Simulation summary

| compound | space group | method | result | experimental value |
|---|---|---|---|---|
| Ca₃Be₂Cu₂As₄ | No. 164 | LDA | density of states N(E) averaged over approximately EF ± 0.4 eV 0.150 states/eV per atom | - |
| RuRh₂Ag | No. 123 | PBEsol | bulk modulus B0 232 GPa | - |
| stannite Cu₂HgSnS₄ | - | r2SCAN | unit-cell edge length a 5.588 Å; unit-cell edge length c 10.93 Å; ρ 5.593 g/cm3; average nearest-neighbor distance 2.357 Å; minimum distance from S to its nearest neighbors 2.307 Å; maximum distance from S to its first-shell neighbors 2.570 Å | a = 5.58 Å (tetragonal), density 5.56 g/cm³ (tetragonal, directly measured, not X-ray) |
| ZrIn₂Ga | No. 139 | HSE06 | formation energy per atom -0.41 eV per atom | - |